{"compound": "Ti2TaSb", "space_group": "P4/mmm", "system": "(110) surface, 9.7 Å film", "method": "r²SCAN", "mean distance to the nearest neighbour [Å]": 2.778, "distance between the film's outermost nuclei [Å]": 8.125, "shortest distance between two atoms [Å]": 2.697}
{"compound": "Sn4Co3", "space_group": "R-3m, rhombohedral", "system": "(10-11)-oriented surface, 10.3 Å film", "method": "r²SCAN", "mean distance to the nearest neighbour [Å]": 2.526, "distance between the film's outermost nuclei [Å]": 8.719, "shortest distance between two atoms [Å]": 2.397}
{"compound": "ZnCuTi4", "space_group": "P4/mmm, tetragonal", "system": "(110)-oriented surface, 10.3 Å film", "method": "r²SCAN", "mean distance to the nearest neighbour [Å]": 2.654, "distance between the film's outermost nuclei [Å]": 8.350, "shortest distance between two atoms [Å]": 2.567}
{"compound": "AlCuCo", "space_group": "P2_1/m, monoclinic", "system": "(100)-oriented surface, 7.7 Å film", "method": "r²SCAN", "mean distance to the nearest neighbour [Å]": 2.454, "distance between the film's outermost nuclei [Å]": 6.622, "shortest distance between two atoms [Å]": 2.412}
{"compound": "Zr4ZnInC2", "space_group": "P-6m2", "system": "(11-20) surface, 6.6 Å film", "method": "r²SCAN", "mean distance to the nearest neighbour [Å]": 2.313, "distance between the film's outermost nuclei [Å]": 4.938, "shortest distance between two atoms [Å]": 2.131}
{"compound": "Ga5PAs2Sb2", "space_group": "I-4m2", "system": "(100) surface, 4.1 Å film", "method": "HSE", "mean distance to the nearest neighbour [Å]": 2.417, "distance between the film's outermost nuclei [Å]": 4.941, "shortest distance between two atoms [Å]": 2.278}
{"compound": "GaPt2Y", "system": "(10-10) thin film, about 11 Å thick (on the ordered crystal's own axes), with Au for the outermost Pt", "method": "GGA-PBEsol", "mean distance to the nearest neighbour [Å]": 2.680, "height between the outermost atoms [Å]": 10.01, "distance from a replaced site to the nearest atom of the rest of the film [Å]": 2.643}
{"compound": "Ag2RuV", "space_group": "P4/nmm, tetragonal", "system": "(101)-oriented surface, 8.6 Å film", "method": "r²SCAN", "mean distance to the nearest neighbour [Å]": 2.600, "distance between the film's outermost nuclei [Å]": 8.153, "shortest distance between two atoms [Å]": 2.241}
{"compound": "ordered Hg0.5Zn0.5S0.75Te0.25", "space_group": "P3m1, trigonal", "system": "(11-20)-oriented surface, 8.1 Å film", "method": "r²SCAN", "mean distance to the nearest neighbour [Å]": 2.396, "distance between the film's outermost nuclei [Å]": 7.704, "shortest distance between two atoms [Å]": 2.259}
{"compound": "Ti2VSi2", "space_group": "P4/mbm", "system": "(100) surface, 6.4 Å film", "method": "GGA-PBEsol", "mean distance to the nearest neighbour [Å]": 2.473, "distance between the film's outermost nuclei [Å]": 5.147, "shortest distance between two atoms [Å]": 2.411}
{"compound": "GdO2", "space_group": "C2/m, monoclinic", "system": "(010)-oriented surface, 3.9 Å film", "method": "GGA-PBEsol", "mean distance to the nearest neighbour [Å]": 1.908, "distance between the film's outermost nuclei [Å]": 2.031, "shortest distance between two atoms [Å]": 1.485}
{"compound": "ordered AgBS0.5Se1.5", "space_group": "C2, monoclinic", "system": "(100)-oriented surface, 9.0 Å film", "method": "HSE", "mean distance to the nearest neighbour [Å]": 2.089, "distance between the film's outermost nuclei [Å]": 9.182, "shortest distance between two atoms [Å]": 1.881}